Simulation summary

1. Zr3GaN2 (space group P63/mmc), Pb substituting for Ga, 1 in 6: r²SCAN ΔE_sub 0.49 eV
2. MnHfAs2 (space group P-3m1, no. 164), P atom occupying an As lattice site (next to 3 Hf and 3 Mn), 1 out of 16: PBEsol ΔE_sub -0.43 eV
3. Cu2ZnSnSe4 (space group I-42m, no. 121), Al atom occupying a Cu lattice site, 1 out of 8: r²SCAN ΔE_sub -0.11 eV
4. HfZr3CN3 (space group P4mm, no. 99), Pb atom occupying a Zr lattice site (next to 6 N), 1 out of 12: r²SCAN ΔE_sub 6.83 eV
5. SrTl2SnCl6 (space group R3), Se substituting for Cl (site 2 of 2), 1 in 18: MACE-MPA-0 (machine-learned potential) ΔE_sub 1.98 eV
6. Ag2HgSnS2Te2 (space group Fmm2, no. 42), Cd atom occupying an Ag lattice site, 1 out of 8: MACE-MPA-0+D3(BJ) (machine-learned potential) ΔE_sub -0.65 eV
7. CuRhSiS4 (space group Imma, no. 74), Ir atom occupying a Rh lattice site, 1 out of 4: PET-OMAD-S+D3(BJ) (machine-learned potential) ΔE_sub 0.30 eV
8. YRh3P (space group I4mm, no. 107), Ag atom occupying a Rh lattice site (12-fold site), 1 out of 15: HSE06 ΔE_sub 1.18 eV
9. CaCuO2 (space group P4/mmm), Co substituting for Cu, 1 in 8: PBEsol ΔE_sub -0.13 eV
10. MnB (space group I4_1/amd, no. 141), Ti atom occupying a Mn lattice site, 1 out of 16: PBEsol ΔE_sub -0.70 eV
11. In6Ga2As5Sb3 (space group Pm, no. 6), Si atom occupying an As lattice site (site 3 of 5), 1 out of 10: OFR2 (remark: doubtful: it includes the strain energy of another functional's geometry) ΔE_sub 1.25 eV
12. SrAgCu2Sb2 (space group P-3m1), In substituting for Sb, 1 in 8: vdW-DF2 (remark: doubtful: it includes the strain energy of another functional's geometry) ΔE_sub 0.32 eV
13. Cu3Au-type VIr3, W atom occupying an Ir lattice site, 1 out of 24: r2SCAN+SOC (remark: doubtful: it includes the strain energy of another functional's geometry) ΔE_sub 0.73 eV
14. V3Mo3Si2 (space group R32, no. 155), Al atom occupying a Si lattice site, 1 out of 8: PBEsol ΔE_sub 1.15 eV
15. fergusonite YNbO4 (space group C2/c, no. 15), La atom occupying a Nb lattice site, 1 out of 4: r²SCAN ΔE_sub 3.99 eV
16. BeZn3Te4 (space group P-43m, no. 215), Ga atom occupying a Zn lattice site, 1 out of 12: PBEsol ΔE_sub 1.26 eV